Formula & Symmetry & Theory & Result \\
\hline
rhombohedral Co$_{9}$MgSc$_{2}$ & R$\bar{3}$m, No. 166 & DFT-r2SCAN & ⟨V$_{Bader}$⟩(Sc) 10.6 Å^3; ⟨V$_{Bader}$⟩(Mg) 6.0 Å^3; ⟨V$_{Bader}$⟩(Co) 14.7 Å^3 \\
monoclinic Bi$_{2}$Sn$_{2}$PtSe$_{2}$ & C2/m, No. 12 & r2SCAN+rVV10 & platinum 5d occupation number per atom 9.0; centre of gravity of the occupied Pt 5d states with respect to the Fermi energy -3.68 eV; tin 5s occupation number per atom 1.6; centre of gravity of the occupied Sn 5s states with respect to the Fermi energy -6.81 eV; tin 5p occupation number per atom 2.3; bismuth 6s occupation number per atom 1.9 \\
monoclinic HfCu$_{2}$Te$_{2}$Se & C2/m, No. 12 & DFT-r2SCAN & energy separation ΔE to the next valence band 0.07 eV \\
tetragonal AuFe$_{13}$Pr$_{6}$ & I4/mcm, No. 140 & DFT-r2SCAN & total moment (4f moments not included) 0.00 μB per formula unit \\